| Compound | Symmetry | Case | Theory | Remark | Result |
|---|---|---|---|---|---|
| GeO2 | C2 | holes | HSE06 with spin–orbit coupling | The holes are so heavy that they may hop rather than move in bands, which the calculation assumes | maximum PF/τ at 900 K 13 ×10¹⁰ W/(m K² s) |
| strontium peroxide | I4/mmm, no. 139 | free carriers (electrons) | HSE06 with spin–orbit coupling | - | maximum PF/τ at 900 K with a Seebeck coefficient of at least 100 μV/K in magnitude 26 ×10¹⁰ W/(m K² s) |
| WMoS4 | P-3m1, no. 164 | free carriers (electrons) | r2SCAN with spin–orbit coupling | The undoped crystal's own electrons and holes change the coefficient by 10 μV/K or more up to 10¹⁸ per cm³ at 900 K, and the second set's often at heavier doping and lower temperature too. Those values hang on the gap, and on giving electrons and holes the same relaxation time. r2SCAN usually makes a gap too narrow. HSE06 gives these bands a gap of 1.33 eV | maximum PF/τ at room temperature 19 ×10¹⁰ W/(m K² s); maximum PF/τ at 600 K 40 ×10¹⁰ W/(m K² s); maximum PF/τ at 900 K 58 ×10¹⁰ W/(m K² s) |
| CuC2N3 | Cmcm | electrons | r2SCAN with spin–orbit coupling | - | maximum PF/τ at 900 K with a Seebeck coefficient of at least 100 μV/K in magnitude 45 ×10¹⁰ W/(m K² s) |
| W2SeS3 | P-6m2, no. 187 | p-type carriers | HSE06 with spin–orbit coupling | - | maximum PF/τ at 600 K with a Seebeck coefficient of at least 100 μV/K in magnitude 4.4 ×10¹⁰ W/(m K² s); maximum PF/τ at 900 K with a Seebeck coefficient of at least 100 μV/K in magnitude 13 ×10¹⁰ W/(m K² s) |
| Ca2Sn3O8 | C2/m | holes | HSE06 with spin–orbit coupling | The holes are so heavy that they may hop rather than move in bands, which the calculation assumes | maximum PF/τ at room temperature 16 ×10¹⁰ W/(m K² s); maximum PF/τ at 600 K 21 ×10¹⁰ W/(m K² s); maximum PF/τ at 900 K 22 ×10¹⁰ W/(m K² s) |
| indium(III) chloride | C2/m, no. 12 | p-type carriers | HSE06 with spin–orbit coupling | - | maximum PF/τ at room temperature 22 ×10¹⁰ W/(m K² s); maximum PF/τ at 600 K 29 ×10¹⁰ W/(m K² s); maximum PF/τ at 900 K 31 ×10¹⁰ W/(m K² s) |
| Pd2As | Cmc2_1, no. 36 | free carriers (electrons) | r2SCAN with spin–orbit coupling | The undoped crystal's own electrons and holes change the coefficient by 10 μV/K or more up to 10²¹ per cm³ at 300 K, up to 10²¹ at 600 K and up to 10²¹ at 900 K, and the second set's often at heavier doping and lower temperature too. Those values hang on the overlap, and on giving electrons and holes the same relaxation time. r2SCAN can close a real gap. HSE06 gives these bands no gap | maximum PF/τ at room temperature 1.1 ×10¹⁰ W/(m K² s); maximum PF/τ at 600 K 0.60 ×10¹⁰ W/(m K² s) |